Computed values

Mo3S4Se2 (P3m1)
functional: r2SCAN+rVV10
density ρ: 5.636 g/cm3
mean NN distance: 2.445 Å
unit-cell edge length a: 3.236 Å
c: 18.65 Å
mean bond length between the Mo site and its 6 nearest neighbours: 2.462 Å

Mg3HgSe4 (R-3m)
functional: PET-OMAD-S (machine-learned potential)
atomic volume: 21.0 Å³ per atom